r²SCAN+rVV10 run on regular Si–O bond, near-interface, SiO2 on Si0.5Ge0.5(001), strained to Si, 0.6 Å into the Si0.5Ge0.5 from interface 1, total charge 0, reaction: Si-O + NH3 → Si-NH2 + H-O (remark: one path at one site in one model; the bonds that change differ from those named; not checked against measurements) finished: E_IS − E(site⁰) − E(NH3, gas) = 0.03 eV, final-state energy relative to the isolated neutral site and gas-phase NH3 = 1.55 eV
RPBE run on an O vacancy near the interface of GeO2 on Ge(001), 0.6 Å into the amorphous GeO2 from interface 1, total charge 0, reaction: among the atoms of Ge-Ge + NH3, a step that breaks N-H and forms Ge-H (remark: one path at one site in one model; an end point may not be fully relaxed; the path dips below its start; not checked against measurements) finished: E_IS − E(site⁰) − E(NH3, gas) = 0.26 eV